Computed values

[hybrid DFT (HSE06)] Al2Ni3Pt4 [C2/m]: density of states within about 0.4 eV of the Fermi level = 0.566 states/eV per atom
[hybrid DFT (HSE06)] YScSb2 [P-3m1] (remark: doubtful): density of states within about 0.4 eV of the Fermi level = 0.134 states/eV per atom